Simulation summary

single oxygen vacancy flanked by 2 N that substitute for 2 O, near the interface of amorphous SiO₂ on amorphous InGaZnO₄, a-SiO₂ side of interface 1, d = 0.3 Å by HISS (remark: one site in one model; a metastable level in HSE06; the same calculation in HSE06 missed its lab check) → Et − Ev (-1/-2), a-InGaZnO₄ 3.02 eV
C_O-F complex near the a-Al₂O₃/a-InGaZnO₄ interface, a-InGaZnO₄ side of interface 1, d = 1.2 Å by HSE06 hybrid DFT (remark: one site in one model; one charge is only metastable; the glass itself may hold the carrier; a nearby site is lower; a lower state of another sort isn't counted; includes a wider rearrangement of the stack; an unsure charge correction; its depth differs with its charge; this method missed its lab check) → Et − Ev (+5/+3), a-InGaZnO₄ 2.95 eV